Computed values

We ran LDA on Pb2ScNbO6 (space group P4/mmm) (remark: doubtful) and found that its directionally averaged hole effective mass (harmonic mean) is 0.463 m0. When Ba4AlFeNb2O12 (space group Amm2) is calculated with PBE, the longest Ba–neighbour distance in the first coordination sphere is 3.078 Å.